Simulation summary

Calculations on CaIrLa2 in R3m with PET-OMat-S (machine-learned potential) yield a min. optical phonon freq. at Γ (imag. as negative) of 54.55 cm⁻¹.
Calculations on AlCu2Ir in F-43m with r2SCAN yield an atomic volume of 12.8 Å3/atom.
With r2SCAN, we obtain for BaLa2SnO6 in R3 (+3% uniaxial strain along [0001], other dimensions held) a total energy per atom referenced to zero strain of 4.674 meV per atom and a stress along the uniaxial loading direction (positive for tension) of 2.919 GPa.
Calculations on BaSn2SrTe4 in P2/m with r2SCAN yield an average nearest-neighbor distance at the 6-coordinate Te site of 3.332 Å.
With OFR2, we obtain for Zn2SSe in P3m1 an atomic volume of 20.9 Å3/atom.
Calculations on As3Ga3InN in Pm (biaxial ε∥ = +3%, (010) plane) with AM05 yield a DOS within ~0.2 eV of EF of 0.082 states/eV per atom.
When unstrained CaO (NaCl structure, Fm-3m) is measured, the smallest direct gap is 6.88 eV (2 K, at X). Calculations on rock-salt calcium oxide in Fm-3m (-0.8% strain applied along the [110] axis) with LDA yield a calculated lowest direct bandgap of 3.780 eV.
With vdW-DF3-opt2, we obtain for TaTiW2 in F-43m a DOS within ~0.2 eV of EF of 1.117 states/eV per atom and a mean magnitude of the group velocity on the Fermi surface of 5.276 10⁵ m/s.
Calculations on SrCdAgSn2 in I-4m2 with PET-OMat-S (machine-learned potential) yield a min. optical phonon freq. at Γ (imag. as negative) of 18.77 cm⁻¹.
Calculations on AgCl5Li4 in R3m (-2% strain applied along the [1-100] axis) with GW (G₀W₀@PBEsol) yield a calculated lowest direct bandgap of 4.890 eV.
With GAM, we obtain for AlCo2Ge in P4/mmm an atomic volume of 11.6 Å3/atom.
Calculations on Al3InN5Sc in R3m (-2.4% strain applied along the [0001] axis) with HSE06 yield an atomic volume of 12.0 Å3/atom.
With r2SCAN0, we obtain for ordered CdS0.25Te0.75 in P3m1 a calculated band gap of 2.00 eV.
Calculations on Ir3Mo4Rh in I4/mmm with PET-OMAD-S (machine-learned potential) yield a B0 of 288 GPa.
With LDA, we obtain for As2CuGa3Te2 in P-4m2 an isotropic shear modulus μ (Hill approximation) of 32.55 GPa, an E_VRH of 83.59 GPa, a C11 of 109.5 GPa, a C12 of 34.91 GPa, a C13 of 48.97 GPa and a C33 of 95.82 GPa.
With OFR2, we obtain for Ta3Rh in Pm-3n an atomic volume of 16.8 Å3/atom.